Simulation summary

Within ωB97M-V/SMD//B3LYP-D4, the aqueous Si(OSiH₃)₂(NH₂)-OSiH₃ + HF reaction (Si–O cleavage, silicon oxynitride cluster model) (associative pathway, 3 additional explicit waters, etchant concentration 1 mol/L) (remark: this method missed its lab check; the change with temperature is unreliable; probably overstates the barrier, as another protonated group would leave first) is found to have a Gibbs energy barrier at 80 °C (largest rise from the reactants or any minimum reached first) of 49.2 kJ/mol and a log10 of the Eyring rate per bond in s⁻¹ (80 °C, 1 mol/L of etchant) of 5.6.

Si-Ge bond oxidation in an aqueous medium with HO₂⁻ as the oxidant (SiGe represented by a Si(OH)₃-GeH₃ cluster) (stepwise oxidative pathway, 1 M etchant, 3 added explicit waters) was studied in ωB97M-V/SMD//B3LYP-D4 (remark: this method missed its lab check; the change with temperature is unreliable; ωB97M-V's barriers for Ge and SiGe are far above those from measured etch rates), where its Gibbs energy barrier at 80 °C (largest rise from the reactants or any minimum reached first) equals 40.9 kJ/mol and its log10 of the Eyring rate per bond in s⁻¹ (80 °C, 1 mol/L of etchant) equals 6.8.

the aqueous cleavage of the Si-N bond of Si(NHSiH3)(NH2)2-NH2 (a cluster model of silicon nitride) by H3PO4 (3 further explicit waters, etchant at 1 mol/L, associative path) was studied in ωB97M-V/SMD//B3LYP-D4 (remark: this method missed its lab check; the change with temperature is unreliable; ωB97M-V's Si-N barriers are far below those from measured etch rates), where its Gibbs energy barrier at 80 °C (largest rise from the reactants or any minimum reached first) equals 38.1 kJ/mol, its log10 of the Eyring rate per bond in s⁻¹ (80 °C, 1 mol/L of etchant) equals 7.2, its Gibbs energy barrier at 160 °C (largest rise from the reactants or any minimum reached first) equals 38.4 kJ/mol and its log10 of the Eyring rate per bond in s⁻¹ (160 °C, 1 mol/L of etchant) equals 8.3.

Within ωB97M-V/SMD//B3LYP-D4, Si-O bond breaking by F⁻(aq) in SiO₂ modeled as a Si(OSiH₃)(OH)F-OSiH₃ cluster (associative pathway, 3 additional explicit waters, etchant concentration 1 mol/L) (remark: this method missed its lab check; the change with temperature is unreliable) is found to have a Gibbs energy barrier at 80 °C (largest rise from the reactants or any minimum reached first) of 82.0 kJ/mol and a log10 of the Eyring rate per bond in s⁻¹ (80 °C, 1 mol/L of etchant) of 0.7.

the aqueous cleavage of the B-O bond of B(OH)2-OPO(OH)2 (a cluster model of borophosphosilicate glass) by water (3 additional explicit water molecules, pure water, associative mechanism) was studied in ωB97M-V/SMD//B3LYP-D4 (remark: this method missed its lab check; the change with temperature is unreliable), where its Gibbs energy barrier at 80 °C (largest rise from the reactants or any minimum reached first) equals 21.4 kJ/mol, its log10 of the Eyring rate per bond in s⁻¹ (80 °C, in pure water) equals 9.7, its Gibbs energy barrier at 160 °C (largest rise from the reactants or any minimum reached first) equals 33.5 kJ/mol and its log10 of the Eyring rate per bond in s⁻¹ (160 °C, in pure water) equals 8.9.

Within ωB97M-V/SMD//B3LYP-D4, the aqueous cleavage of the Si-Cl bond of SiH(SiH3)2-Cl (a cluster model of silicon after a halogen's etch) by water (3 further explicit waters, in pure water, associative path) (remark: this method missed its lab check; the change with temperature is unreliable; rough, as its top isn't a saddle) is found to have a Gibbs energy barrier at 80 °C (largest rise from the reactants or any minimum reached first) of 35.1 kJ/mol, a log10 of the Eyring rate per bond in s⁻¹ (80 °C, in pure water) of 7.7, a Gibbs energy barrier at 160 °C (largest rise from the reactants or any minimum reached first) of 46.2 kJ/mol and a log10 of the Eyring rate per bond in s⁻¹ (160 °C, in pure water) of 7.4.

aqueous-phase oxidation of the Ge-H bond in the GeH(GeH₃)(OH)-H cluster model of Ge by the HO₂⁻ anion (stepwise oxidative pathway, 1 M etchant, 3 added explicit waters) was studied in ωB97M-V/SMD//B3LYP-D4 (remark: this method missed its lab check; the change with temperature is unreliable; probably too high, as this functional overestimates saddles with a long O-O bond; ωB97M-V's barriers for Ge and SiGe are far above those from measured etch rates), where its Gibbs energy barrier at 80 °C (largest rise from the reactants or any minimum reached first) equals 121.2 kJ/mol and its log10 of the Eyring rate per bond in s⁻¹ (80 °C, 1 mol/L of etchant) equals -5.1.

Within ωB97M-V/SMD//B3LYP-D4, the wet-etch step in which aqueous H₂O₂ breaks the In-O bond of the In₂O₃ cluster model In(OH)₂(H₂O)-OIn(OH)₂(H₂O) while keeping its own O-O bond (extra explicit waters: 3, etchant: 1 M, path: new group binds to the metal first) (remark: this method missed its lab check; the change with temperature is unreliable; the metal has fewer neighbors than in many solids, so may react far more easily than its film; the metal may hold too few waters; ωB97M-V's barriers on metals are below measured ones; forms with a further bridge, which can be much lower, were left out) is found to have a Gibbs energy barrier at 80 °C (largest rise from the reactants or any minimum reached first) of 44.3 kJ/mol and a log10 of the Eyring rate per bond in s⁻¹ (80 °C, 1 mol/L of etchant) of 6.3.